Computed values

compound, space group, case, method, remark, result
TaHf2S4Se2, P-3m1, -, optB86b-vdW, -, electronic DOS in a window of about ±0.4 eV centered on the Fermi energy 0.275 states/eV per atom
InGa3Sb2Bi2, C2, -, r²SCAN, -, D_calc 6.409 g/cm³; nearest-neighbor distance averaged over all atoms 2.706 angstrom; cell parameter a 14.16 angstrom; b lattice parameter 6.349 angstrom; c-axis length 6.349 angstrom; angle between the a and c axes of the conventional cell 116.5 degrees
(100) GaZn2Co2 surface, P4/mbm, film 11.8 angstroms in thickness, AM05, -, calculated electronic band gap 0.00 eV
Ti2Sc2Ge2N, I4/mmm, -, PET-MAD-S 1.6 (machine-learned potential), -, volume 16.5 Å^3/atom
Co4Rh2Ir, C2/m, "substitutional nickel on the rhodium site (Ni_Rh), sublattice concentration 1/10", GGA-PBEsol, -, cell parameter a 8.484 angstrom; b lattice parameter 2.597 angstrom; c-axis length 7.578 angstrom; mean distance between the dopant and its 12 nearest neighbours 2.538 angstrom; atomic volume change ΔΩ/Ω_0 -0.760 %
PbGe2F6, C2/m, -, r2SCAN+rVV10, -, calculated largest energy gap near the Fermi level 3.585 eV; calculated ε(lowest unoccupied) − ε(highest occupied) 3.585 eV
PdAsO4, I41md, -, r2SCAN+D3(BJ)-ATM, -, volume 10.4 Å^3/atom
MnNb2Ta2, I4/mmm, "substitutional scandium on the tantalum site (Sc_Ta), sublattice concentration 1/10", GGA-PBEsol, -, electronic DOS in a window of about ±0.4 eV centered on the Fermi energy 0.968 states/eV per atom
CuHg2GaTe3S, Cm, -, HSE, -, calculated electronic band gap 0.54 eV
Al3B5N5P3, Cm, "sheet, 2 layers", optB88-vdW, -, directionally averaged hole effective mass (harmonic mean) 0.336 m_e
GaAl5N3P3, P3m1, "Ge substituting for P (next to 4 Al), 1 in 12", GGA-PBEsol, -, calculated ε(lowest unoccupied) − ε(highest occupied) 0.000 eV
(010) Al3Cu2Sr4 surface, C2/m, film 6.0 angstroms in thickness, DFT-LDA, -, electronic DOS in a window of about ±0.2 eV centered on the Fermi energy 0.658 states/eV per atom
Zn2ZrSc, P4/mmm, -, r2SCAN+SOC, -, electronic DOS in a window of about ±0.2 eV centered on the Fermi energy 0.794 states/eV per atom; mean magnitude of the group velocity on the Fermi surface 2.576 10⁵ m/s
RbO3, P21/c, "(001) surface, 11.2 Å film", HSE, -, IP 4.71 eV
Ir8Hf, I4/mmm, -, GGA-PBEsol, -, formation energy from the elements -0.24 eV per atom
ordered W0.5Mo1.5C, P2, "neutral molybdenum self-interstitial (Mo_i), 24-atom cell, μ_i = μ_i(pure element)", HSE, doubtful: it includes the strain energy of another functional's geometry, formation enthalpy 6.01 eV